Simulation summary

## monoclinic C1 Si5 [C2/m, no. 12]
PBE results
mean distance from C to its 4 nearest neighbours: 2.018 Å

## monoclinic SiC (carborundum) [Pm, no. 6]
PBE results
mean distance from C to its 4 nearest neighbours: 1.834 Å